V3Ru (space group Immm), lattice parameters set to Nb3Ru values / PET-MAD-S 1.6 (machine-learned potential) (remark: without LO-TO splitting) / ω_max(Γ) 224 cm-1
ordered AgZnAl0.5Ga0.5Te3 (space group P1) / PET-MAD-S 1.6 (machine-learned potential) (remark: without LO-TO splitting) / ω_max(Γ) 311 cm-1